1. Hf2WC3 [Immm, orthorhombic]: r²SCAN formation energy -0.68 eV per atom
2. ReGaSi [Fdd2, orthorhombic], point defect H_{i}: the study of a defect (r²SCAN+rVV10, against HSE06's band edges) defect's formation energy in mid-gap, under the growth that favours it 2.21 eV
3. K2W4O13 (potassium tetratungstate) [P-3, trigonal]: r²SCAN bulk modulus 93 GPa
4. InAlO3 [Pna21, orthorhombic]: HSE06 with spin-orbit coupling where it matters, at 300 K density-of-states mass of the electrons in HSE06 0.31 mₑ
5. Ba2PtH4 [Pnma], (001) surface: r²SCAN+rVV10 surface energy 0.64 J/m²
6. ScWC2 [Pnma, orthorhombic]: r²SCAN shear modulus 125 GPa, Young's modulus 317 GPa
7. wurtzite manganese(II) oxide: r²SCAN+U formation energy -1.97 eV per atom [experimental value: MnO (cubic, Fm-3m): formation enthalpy = -385.1 kJ/mol (298 K)]
8. Co2MoN3 [Imm2], (031) surface: r²SCAN (remark: on the N side of (031), O next to Co, H to Co and N) barrier to splitting gaseous H2O in r2SCAN 0.47 eV, barrier to splitting adsorbed H2O in r2SCAN 0.79 eV, transition-state energy for splitting H2O in r2SCAN 0.47 eV
9. Fr2Pd3Se4 [Fmmm, orthorhombic], point defect V_{Se} (q = 0): r²SCAN change of the net moment by a vacancy 0.00 μB
10. quadruple perovskite BiMn7O12 [C2/m, monoclinic]: HSE calculated band gap 1.10 eV
11. Sb9Te4 [R-3m, rhombohedral]: r²SCAN+D4 net magnetic moment 0.00 μB per atom
12. Ba4As2Br [R-3m, rhombohedral]: r²SCAN+rVV10 bulk modulus 19 GPa
13. KNaLa2O4 [Pmma, orthorhombic]: r²SCAN calculated band gap 4.14 eV
14. CsPt5IrTe2S10 [P2/m, monoclinic]: r²SCAN+rVV10 volume 28.6 Å³ per atom
15. Hf2CuGe2PS [P4/nmm, tetragonal]: GGA-PBEsol bulk modulus 144 GPa
16. Pb2TiGeO6 [Fm-3m, cubic]: DD-r²SCANH with spin-orbit coupling calculated band gap 3.60 eV
17. KCa2La2Fe2TiSbO12 [P-1]: r²SCAN, with faces that a learned potential relaxed and DFT didn't formation energy of a 5 nm particle, from slabs that a learned potential relaxed and DFT didn't -2.675 eV per atom
18. SmRuGe [P4/nmm, tetragonal], pair: Ge Ru: PET-OMat, in a cluster expansion on structures that the potential relaxed and DFT didn't (remark: or higher) disordering temperature by a learned potential's cluster expansion 4000 K, temperature of full disorder by a learned potential's cluster expansion 4000 K
19. BaSrCa4Ru8Si8 [P4/mmm]: r²SCAN bulk modulus 77 GPa
20. IrZn2 [I4/mmm, tetragonal]: r²SCAN shear modulus 69 GPa, Young's modulus 183 GPa
21. Cs3BSe3 [R-3c, rhombohedral]: HSE calculated band gap 2.91 eV
22. MgSbTe2I [P321, trigonal]: rev-vdW-DF2 volume 33.5 Å³ per atom
23. Y3Pd3Ga8 [Immm], (001) surface: r²SCAN (remark: on (001), nearest to Ga and Y) barrier to splitting gaseous H2 in r2SCAN 0.02 eV, barrier to splitting adsorbed H2 in r2SCAN 0.21 eV, transition-state energy for splitting H2 in r2SCAN 0.02 eV
24. NiAs-type vanadium phosphide, (10-10) facet: r²SCAN surface energy 1.60 J/m²
25. Dy2O2(O2) [P-3m1, trigonal]: HSE (remark: 4f levels left out) calculated least direct gap 4.99 eV, calculated band gap with spin-orbit coupling 4.72 eV
26. Nd3Si6N11 [P-421m, tetragonal]: a search for hops corrected in HSE06 (with a learned potential, which alone relaxed some or all structures) (remark: here with no correction for the supercell's size) migration barrier for interstitial Cu along the easiest path, by HSE06 3.26 eV
27. CsNi10Sn2Te4 [P4/mmm, tetragonal]: r²SCAN+rVV10 mean surface energy of the equilibrium shape 0.56 J/m², share of the equilibrium shape on its main form of face 59 %, flatness of the equilibrium shape 3.1, elongation of the equilibrium shape 1, sphericity of the equilibrium shape 0.76, formation energy of a 5 nm particle -0.181 eV per atom
28. CaFe3B2 [P6/mmm, hexagonal]: r²SCAN mean surface energy of the equilibrium shape 2.05 J/m², share of the equilibrium shape on its main form of face 23 %, flatness of the equilibrium shape 1.06, elongation of the equilibrium shape 1, sphericity of the equilibrium shape 0.98, formation energy of a 5 nm particle 0.054 eV per atom
29. Sr2ScTaSi2O10 [P-1, triclinic]: HSE calculated band gap 5.56 eV
30. Be7HgPo6Te2 [C2, monoclinic]: r²SCAN density 7.08 g/cm³, cohesive energy 2.97 eV/atom
31. Ba3Sr2Sc4NbO13 [P4/mmm, tetragonal]: r²SCAN formation energy -3.37 eV per atom
32. Hf9PdZn3Pb [Cmcm, orthorhombic]: r²SCAN volume 20.4 Å³ per atom